{"compound": "amorphous In-Ga-Zn-O (In:Ga:Zn = 1:4:1)", "system": "102 O atoms, defect-free, quenched sample 6", "method": "HSE06 on r2SCAN geometries", "remark": "such values missed their lab check; a learned potential made the glass", "absolute oxygen-17 quadrupolar coupling C_Q averaged over all oxygen atoms [MHz]": 5.05, "magnitude of the ¹⁷O quadrupole coupling constant C_Q averaged over the 86 atoms with 3 metal nearest neighbors [MHz]": 5.36, "magnitude of the ¹⁷O quadrupole coupling constant C_Q averaged over the 14 atoms with 4 metal nearest neighbors [MHz]": 3.06}